Calculated properties

According to HSEsol, PTaO4 (Cmcm) has a theoretical band gap of 0.00 eV. According to PBE, the thallium tantalum selenide Tl3TaSe4 (I-43m) has a mean electron effective mass of 1.01 m_e.